{"formula": "Co2ZnSi", "case": "(110) film, about 11 Å thick (on the ordered crystal's own axes), with Ir for the outermost Co", "xc": "rev-vdW-DF2", "DOS near E_F (about ±0.2 eV) [states/eV per atom]": 0.543}
{"formula": "WRb2ClBr5", "sg": "No. 107", "xc": "LAK", "DOS near E_F (about ±0.4 eV) [states/eV per atom]": 0.809}
{"formula": "Mo2VTi2", "sg": "No. 166", "case": "(0001) surface plane, slab thickness = 4.5 Å", "xc": "PBEsol", "DOS near E_F (about ±0.2 eV) [states/eV per atom]": 1.040}
{"formula": "La3ScSn12", "sg": "P4/mmm", "case": "neutral Sn vacancy (site 1 of 5), 32-atom cell, from the pure elements", "xc": "r2SCAN", "remark": "doubtful", "formation energy E_f [eV]": 0.64}